Computed values

With HSE06, we obtain for Ag2Ga2TeSe3 (C2, no. 5) an average distance d_avg from Ga to the 4 nearest atoms of 2.480 Å.
With r²SCAN, we obtain for ordered In0.75Ga0.25As (Amm2, no. 38) an average distance d_avg from Ga to the 4 nearest atoms of 2.509 Å.
Calculations on MgCu2Ga2S5 (Cm) with HSE06 yield an average distance d_avg from Ga to the 4 nearest atoms of 2.304 Å.
Calculations on Al3GaSe2S2 (Pm, no. 6) with HSE06+D3 yield an average distance d_avg from Ga to the 4 nearest atoms of 2.442 Å and an average distance d_avg from Al to the 4 nearest atoms of 2.408 Å.
Calculations on InAlGaAs2Sb (Cm, no. 8) with r²SCAN yield an average distance d_avg from Ga to the 4 nearest atoms of 2.557 Å and an average distance d_avg from Al to the 4 nearest atoms of 2.553 Å.
With r²SCAN, we obtain for SrAlGaTe4 (I222, no. 23) an average distance d_avg from Ga to the 4 nearest atoms of 2.641 Å.
Calculations on AlGa3TiO8 (Cm) with HSE06 yield an average distance d_avg from Ga to the 4 nearest atoms of 1.875 Å and an average distance d_avg from Al to the 4 nearest atoms of 1.902 Å.
Calculations on Cu2AlGaI8 (C2, no. 5) with HSE06 yield an average distance d_avg from Ga to the 4 nearest atoms of 2.575 Å and an average distance d_avg from Al to the 4 nearest atoms of 2.556 Å.
With r²SCAN+D3(BJ), we obtain for AlGa3TeSe2S (Pm, no. 6) an average distance d_avg from Ga to the 4 nearest atoms of 2.467 Å and an average distance d_avg from Al to the 4 nearest atoms of 2.493 Å.
Calculations on In2GaAlAsSb3 (Cm, no. 8) with r²SCAN yield an average distance d_avg from Ga to the 4 nearest atoms of 2.612 Å and an average distance d_avg from In to the 4 nearest atoms of 2.781 Å.
Calculations on SrTlGaP2 (C2/m) with r²SCAN yield an average distance d_avg from Ga to the 4 nearest atoms of 2.490 Å and an average distance d_avg from Tl to the 4 nearest atoms of 2.722 Å.
With HSE06, we obtain for In2GaP2As (C2, no. 5) an average distance d_avg from Ga to the 4 nearest atoms of 2.412 Å and an average distance d_avg from In to the 4 nearest atoms of 2.579 Å.
With r²SCAN, we obtain for InGa2As2Sb (Cm, no. 8) an average distance d_avg from Ga to the 4 nearest atoms of 2.554 Å.
With HSE06, we obtain for SrAlGaS4 (I222, no. 23) an average distance d_avg from Ga to the 4 nearest atoms of 2.286 Å.
With HSE06, we obtain for AlGa3SnAs2Se (Cm, no. 8) an average distance d_avg from Ga to the 4 nearest atoms of 2.537 Å and an average distance d_avg from Al to the 4 nearest atoms of 2.519 Å.
Calculations on CaGaTaO5 (C2/c) with r²SCAN yield an average distance d_avg from Ga to the 4 nearest atoms of 1.829 Å.
With r²SCAN, we obtain for Sr2Al3GaS4Se4 (Pm, no. 6) an average distance d_avg from Ga to the 4 nearest atoms of 2.355 Å and an average distance d_avg from Al to the 4 nearest atoms of 2.334 Å.
Calculations on ZnInGaSnN4 (Pm, no. 6) with r²SCAN yield an average distance d_avg from Ga to the 4 nearest atoms of 1.975 Å and an average distance d_avg from In to the 4 nearest atoms of 2.155 Å.
With r²SCAN, we obtain for Sr2Zn2In2Cd3Ga (C2, no. 5) an average distance d_avg from Ga to the 4 nearest atoms of 2.725 Å and an average distance d_avg from Cd to the 4 nearest atoms of 2.833 Å.
With PBEsol, we obtain for InGaS2 (C2) an average distance d_avg from Ga to the 4 nearest atoms of 2.294 Å.
With r²SCAN+D3(BJ), we obtain for Al2Ga2TeSe2S (Pm) an average distance d_avg from Ga to the 4 nearest atoms of 2.515 Å and an average distance d_avg from Al to the 4 nearest atoms of 2.439 Å.
Calculations on Ga4TeSe2S (Pm) with r²SCAN+D3(BJ) yield an average distance d_avg from Ga to the 4 nearest atoms of 2.466 Å.
Calculations on InGaSSe2 (Cc) with r²SCAN yield an average distance d_avg from Ga to the 4 nearest atoms of 2.392 Å.
Calculations on AlGa2B2P5 (Imm2, no. 44) with HSE06 yield an average distance d_avg from Ga to the 4 nearest atoms of 2.320 Å.
With r²SCAN, we obtain for AlGa4N3O3 (Pmm2, no. 25) an average distance d_avg from Ga to the 4 nearest atoms of 1.901 Å.